Calculated properties

second transition state in the aqueous cleavage of the Si-H bond of SiF3-H by HF2⁻ with NH4⁺, 3 further explicit waters, etchant at 1 mol/L, its parts already together, associative path; at this point: Si-F forms by ωB97M-V/SMD//B3LYP-D4 -> Wiberg bond order (WBO) of the silicon–hydrogen bond to the leaving group 0.82, partial charge on the central Si from IAO population analysis 1.78 e, intrinsic atomic orbital (IAO) charge of the departing hydrogen -0.24 e, WBI(Si–F, forming) 0.06
intermediate in the aqueous cleavage of the Si-H bond of SiH(SiH3)(OH)-H (a cluster model of silicon) by HF, 3 further explicit waters, etchant at 1 mol/L, associative path; at this point: adduct by ωB97M-V/SMD//B3LYP-D4 -> Wiberg bond order (WBO) of the silicon–hydrogen bond to the leaving group 0.90, partial charge on the central Si from IAO population analysis 0.93 e, intrinsic atomic orbital (IAO) charge of the departing hydrogen -0.20 e, Wiberg bond index (WBI) for the new Si-F bond 0.41
second transition state in the aqueous oxidation of the Si-H bond of Si(OH)3-H by H2O2 with NH3, 3 further explicit waters, etchant at 1 mol/L, its parts already together, multistep oxidation; at this point: H-O forms, Si-H breaks, O-O breaks and H transfer by ωB97M-V/SMD//B3LYP-D4 (remark: probably too high, as this functional overestimates saddles with a long O-O bond) -> Wiberg bond order (WBO) of the silicon–hydrogen bond to the leaving group 0.50, partial charge on the central Si from IAO population analysis 1.72 e, intrinsic atomic orbital (IAO) charge of the departing hydrogen -0.20 e
second intermediate in the aqueous oxidation of the Si-H bond of SiF3-H by H2O2 with NH3, 3 further explicit waters, etchant at 1 mol/L, its parts already together, multistep oxidation; at this point: adduct by ωB97M-V/SMD//B3LYP-D4 -> Wiberg bond order (WBO) of the silicon–hydrogen bond to the leaving group 0.77, partial charge on the central Si from IAO population analysis 1.70 e, intrinsic atomic orbital (IAO) charge of the departing hydrogen -0.29 e
second transition state in the aqueous oxidation of the Si-H bond of SiH(SiH3)2-H (a cluster model of silicon) by H2O2, 6 further explicit waters, etchant at 1 mol/L, multistep oxidation; at this point: H-O forms, Si-H breaks, O-O breaks and H transfer by ωB97M-V/SMD//B3LYP-D4 -> Wiberg bond order (WBO) of the silicon–hydrogen bond to the leaving group 0.69, partial charge on the central Si from IAO population analysis 0.48 e, intrinsic atomic orbital (IAO) charge of the departing hydrogen -0.12 e
second transition state in the aqueous cleavage of the Si-H bond of SiH(SiH3)2-H (a cluster model of silicon) by HF, 2 further explicit waters, etchant at 1 mol/L, associative path; at this point: Si-H breaks and H transfer by ωB97M-V/SMD//B3LYP-D4 -> Wiberg bond order (WBO) of the silicon–hydrogen bond to the leaving group 0.72, partial charge on the central Si from IAO population analysis 0.49 e, intrinsic atomic orbital (IAO) charge of the departing hydrogen -0.31 e